Calculations on the P_{Te} defect in tetragonal V₃Te₂ [I4/mmm, no. 139] (1 in 10) with r²SCAN yield a density of states within about 0.4 eV of the Fermi level of 0.710 states/eV per atom.
With r²SCAN+D3(BJ)-ATM, we obtain for the (110) surface of Cu2Ge3O8 [C2/m] (9.7 Å film) (remark: not the ground state) a surface energy of 1.30 J/m².